{"compound": "RbK5Si6B18", "space_group": "Cm", "system": "(010) surface", "method": "r2SCAN meta-GGA", "surface energy [J/m²]": 1.72}
{"compound": "Mn4CuAl4Ge", "space_group": "P4/m, tetragonal", "system": "(130) slab", "method": "r2SCAN meta-GGA", "surface energy [J/m²]": 1.46}